r2SCAN run on Ir (Fm-3m), cleavage through a sheet of Ta on Ir sites in the (111) plane, 3.91 Ta per nm² or 1 per 4 primitive cells of the plane, neutral cell, cut between atomic planes 2.22 Å apart (remark: this method missed its lab check) finished: change in relaxed work of separation per Ta atom (bulk-to-surface segregation energy, negative if embrittling) = 0.36 eV, relaxed (W_sep − W_sep,pure)/W_sep,pure = 4.4 %
r2SCAN run on cubic elemental rhodium (Fm-3m), (111) cleavage with Ta replacing Rh atoms at the fracture plane, 4.0 Ta atoms/nm² (1 per 4 primitive surface cells), charge-neutral supercell, cleaved between atomic layers 2.19 Å apart (remark: this method missed its lab check; r2SCAN probably overstates the clean faces' magnetism) finished: change in relaxed work of separation per Ta atom (bulk-to-surface segregation energy, negative if embrittling) = 0.49 eV, relaxed (W_sep − W_sep,pure)/W_sep,pure = 6.9 %